- Bi$_{2}$Ni$_{3}$Se$_{2}$ (I2$_{1}$3), S$_{\mathrm{Se}}$ defect, 1 in 8: DFT (r2SCAN) substitution energy -0.37 eV
- Ir$_{6}$Ti$_{5}$Zn (Immm): DFT (r2SCAN) density of states within about 0.4 eV of the Fermi energy 0.625 states/eV per atom
- Sn3GeO8 (Cm): hybrid DFT (HSE06) calculated largest gap near E$_{F}$ 3.754 eV, calculated E$_{LUMO}$ − E$_{HOMO}$ 3.754 eV
- Au$_{4}$Pt$_{5}$ (I4/mmm), neutral Pt$_{\mathrm{Au}}$ defect, 27-atom cell: DFT-PBEsol (remark: doubtful) density of states within about 0.4 eV of the Fermi energy 1.059 states/eV per atom
- Ag$_{2}$S$_{3}$SnTeZn (P1), Cl$_{\mathrm{Te}}$ defect, 1 in 5: WC (remark: doubtful) cell spin magnetic moment 0.001 μ_B, maximum site-projected spin moment 0.000 μ_B
- CdGeN$_{2}$ (I$\bar{4}$2d): DFT (r2SCAN) calculated largest gap near E$_{F}$ 1.226 eV, calculated E$_{LUMO}$ − E$_{HOMO}$ 1.226 eV
- Cd6S5Te (C2), (100) surface, 12.6 Å film: DFT-PBEsol calculated lowest direct bandgap 1.256 eV
- FeHf$_{2}$Mn$_{3}$ (R$\bar{3}$m), neutral Hf$_{\mathrm{Fe}}$ defect, 24-atom cell: DFT-PBEsol spin polarisation near the Fermi level 12.71 %, cell spin magnetic moment 8.824 μ_B, maximum site-projected spin moment 1.167 μ_B